Computed values

Compound, Symmetry, Case, Functional, Remark, net magnetic moment of the simulation cell (spin only) [μ_B], Highest spin magnetic moment among all atomic sites [μ_B]
rhombohedral Na2CdSnCl6, "R3, No. 146", "neutral Sn(Na) center (site 2 of 2), 30 atoms/cell", DFT-PBEsol, doubtful, 0.122, 0.031